With DFT-PBEsol, we obtain for ordered W0.75Mo0.25N [Fmm2] an average volume per atom of 10 A^3/atom.

With DFT-PBEsol, we obtain for Sr2SiCN4 [C2/m] a shortest C–X distance (X in the first shell) of 1.241 Å and a maximum first-shell bond length around carbon of 1.241 Å.

With DFT-HSE06, we obtain for Mn2Ni4PtPd [Pmmm] (+2.25% biaxial strain in the (001) plane, other dimensions held) a calculated Eg of 0.0 eV.

With MS0, we obtain for Ag2Sb2MnSe6 [C2/m] a magnetization M of 0.4 μ_B/atom.

Calculations on Hf1 Mn4 W1 [F-43m] (under uniaxial strain of +1.5% in the [111] direction) with DFT-r2SCAN yield an average volume per atom of 13 A^3/atom.

Calculations on Al4BN4Sb [R3m] with DFT-PBEsol yield an average volume per atom of 12 A^3/atom.

With CHGNet 0.3.0 (machine-learned potential), we obtain for As3 Li1 O8 [C2/m] (+3% biaxial strain in (001), no Poisson relaxation) a strain energy of 12.30 meV per atom and a mean in-plane stress (negative in compression) of 4.901 GPa.

With DFT-HSE06, we obtain for As5 Ga2 In1 Y2 [I4mm] a calculated Eg of 0.0 eV.